Calculated properties

r²SCAN predicts that face-centered cubic palladium has a mean nearest-neighbour distance of 2.767 Å, a unit cell dimension a of 3.913 Å and a ⟨d_NN⟩ (Pd site, 12-fold coordination) of 2.767 Å. Experiment gives it a = 3.89 Å (cubic). GGA-PBEsol predicts that RuTiZrSr3O9 in #156 (-2.4% strain along [0001], no Poisson relaxation) has a mean nearest-neighbour distance of 2.101 Å, a shortest bond length from Ru to its first coordination sphere of 1.933 Å and a d_max from Ru to its first coordination shell of 1.953 Å.